DFT results

Within r2SCAN+rVV10, the Cd(0001)–caesium chloride-type RuSi(110) interface is found to have a reversible work per unit area to separate the interface into two free surfaces of 1.52 J m⁻², a W_adh (upper limit 2 × metal surface energy) of 0.92 J m⁻², a contact angle θ of 0 degrees and an interface distance d_int of 2.61 angstrom.